Calculated properties

Q: What does r2SCAN+rVV10 give for an α-Th(100)/cubic SrO(100) stack?
A: The d_min (film–substrate) is 2.58 Å and the interface dipole potential step ΔV is 3.11 eV.

Q: What does DFT-r2SCAN give for CoGaGe2 (Cmcm)?
A: The ΔEf is 0.1 eV/atom.

Q: What does r2SCAN+rVV10 give for a hexagonal TaB2(10-11)/hexagonal Al5C3N(0001) stack?
A: The d_min (film–substrate) is 1.77 Å and the interface dipole potential step ΔV is 1.37 eV.

Task: estimate the DFT-r2SCAN result for Lu5Ga3 (P63/mcm).
Answer: magnetic moment per atom 0.0 μ_B/atom